{"formula": "a-InGaO (In:Ga = 1:2)", "case": "O atom (bonded to 1 In and 2 Ga at 1.82 to 2.07 Å), defect-free, quenched sample 6", "xc": "r2SCAN with semicore states", "remark": "such values missed their lab check; a learned potential made the glass", "¹⁷O NMR quadrupolar coupling parameter C_Q [MHz]": 5.08}
{"formula": "non-crystalline Ga2O3", "case": "O atom (bonded to 3 Ga; 2.63 Å from the defect) at interstitial H (charge -1; as H on metal; nearest metals Ga at 1.5 Å, Ga at 2.5 Å, Ga at 2.8 Å, Ga at 3.0 Å and Ga at 3.2 Å)", "xc": "HSE06 on r2SCAN geometries", "remark": "such values missed their lab check; a learned potential made the glass; usually not the lowest form at this charge; includes a lasting rearrangement of the glass", "¹⁷O NMR quadrupolar coupling parameter C_Q [MHz]": 3.58}
{"formula": "a-In–Ga–Zn–O with cation ratio In:Ga:Zn = 2:1:3", "case": "O atom (bonded to 3 In and 1 Zn; 3.99 Å from the defect) at an O vacancy holding two H (charge 0; as two H on metals; the missing O was bonded to 1 Ga and 3 Zn; nearest metals Zn at 1.9 Å, Zn at 2.0 Å, Zn at 2.5 Å, Ga at 3.2 Å and Zn at 3.3 Å)", "xc": "r2SCAN meta-GGA", "remark": "such values missed their lab check; a learned potential made the glass", "¹⁷O NMR quadrupolar coupling parameter C_Q [MHz]": -2.85, "electric field gradient asymmetry parameter": 0.47}
{"formula": "a-In–Ga–Zn–O with cation ratio In:Ga:Zn = 1:4:1", "case": "O atom (bonded to 3 Ga and 1 Zn; 3.48 Å from the defect) at an O vacancy with one H 2.0 Å away (charge -1; as H on metal; the missing O was bonded to 1 In and 2 Ga; the metals nearest to the vacant site are Ga at 1.5 Å, In at 1.6 Å, Ga at 2.3 Å, Ga at 3.3 Å and Zn at 3.6 Å)", "xc": "HSE06 on r2SCAN geometries", "remark": "such values missed their lab check; a learned potential made the glass; metals trap two of the electrons, and in HSE06 such forms are almost never as stable as charge +1", "¹⁷O NMR quadrupolar coupling parameter C_Q [MHz]": 3.87}